With r2SCAN, we obtain for YAuBi in #216 a calculated Eg of 0.00 eV.